First-principles data

r²SCAN gives PbRhSr (C2/m) an interband ε2 (3 eV) of 8.4 and an interband ε2 (5 eV) of 5.7.
r²SCAN gives La8MgAl2 (Immm) an interband ε2 (3 eV) of 9.2 and an interband ε2 (5 eV) of 4.3.
r²SCAN gives HfCuAg (P4/nmm) an interband ε2 (0.5 eV) of 20, an interband ε2 (0.75 eV) of 28, an interband ε2 (1 eV) of 29, an interband ε2 (1.25 eV) of 22, an interband ε2 (1.5 eV) of 23 and an interband ε2 (2 eV) of 23.
r2SCAN+U predicts that Sr2MnAlO6 (Fm-3m) has an interband ε2 (3 eV) of 0.81 and an interband ε2 (5 eV) of 3.0.
r²SCAN gives GaTiCo$_2$ (P4/mmm) an interband ε2 (0.5 eV) of 19, an interband ε2 (0.75 eV) of 15, an interband ε2 (1 eV) of 11, an interband ε2 (1.25 eV) of 14, an interband ε2 (1.5 eV) of 13 and an interband ε2 (2 eV) of 23.
r²SCAN gives InNi$_2$Zr$_2$ (P4$_2$/mnm) an interband ε2 (3 eV) of 19 and an interband ε2 (5 eV) of 9.8.
r2SCAN+rVV10 gives InTa2Se4 (Imm2) an interband ε2 (3 eV) of 11 and an interband ε2 (5 eV) of 11.
r²SCAN predicts that Zr10In3Sb3 (P-62m) has an interband ε2 (3 eV) of 11 and an interband ε2 (5 eV) of 11.
r²SCAN gives Hf$_3$S (Cmcm) an interband ε2 (0.5 eV) of 53, an interband ε2 (0.75 eV) of 36, an interband ε2 (1 eV) of 31, an interband ε2 (1.25 eV) of 29, an interband ε2 (1.5 eV) of 23 and an interband ε2 (2 eV) of 24.
r²SCAN gives Zn$_2$PtHf (Cmcm) an interband ε2 (0.5 eV) of 92, an interband ε2 (0.75 eV) of 51, an interband ε2 (1 eV) of 36, an interband ε2 (1.25 eV) of 29, an interband ε2 (1.5 eV) of 24 and an interband ε2 (2 eV) of 15.
r²SCAN predicts that Zr2Ni4Al3 (Cmce) has an interband ε2 (3 eV) of 12 and an interband ε2 (5 eV) of 8.9.
r²SCAN predicts that NbMoAl6 (P4/mmm) has an interband ε2 (0.5 eV) of 24, an interband ε2 (0.75 eV) of 23, an interband ε2 (1 eV) of 15, an interband ε2 (1.25 eV) of 10, an interband ε2 (1.5 eV) of 11 and an interband ε2 (2 eV) of 26.
r²SCAN gives In$_2$RhMg$_5$ (I4/mmm) an interband ε2 (3 eV) of 10 and an interband ε2 (5 eV) of 2.7.
r²SCAN predicts that NiHfP (Pnma) has an interband ε2 (3 eV) of 13 and an interband ε2 (5 eV) of 9.7.
r²SCAN predicts that Zr3GeN (Cmcm) has an interband ε2 (3 eV) of 12 and an interband ε2 (5 eV) of 8.2.
r²SCAN gives Zr9Pd11 (I4/m) an interband ε2 (0.5 eV) of 97, an interband ε2 (0.75 eV) of 55, an interband ε2 (1 eV) of 40, an interband ε2 (1.25 eV) of 28, an interband ε2 (1.5 eV) of 20 and an interband ε2 (2 eV) of 14.